Simulation summary

When C11H17NO3 in P1 (+1.5% uniaxial strain along [001], other dimensions held) is calculated with HSE06+D3(BJ), the computed minimum direct energy gap is 5.684 eV. When AgNCO in Pm is calculated with hybrid DFT (HSE06), the computed minimum direct energy gap is 2.950 eV and the median optical transition energy E_med is 6.710 eV. When Mg5ZnSe3Te3 in P3m1 (+0.75% biaxial strain in the (11-20) plane) is calculated with HLE17, the computed minimum direct energy gap is 2.459 eV. We ran hybrid DFT (HSE06) on Hg6S5Se in P31m (on the lattice of Cd6S5Se) and found that its computed minimum direct energy gap is 0.389 eV.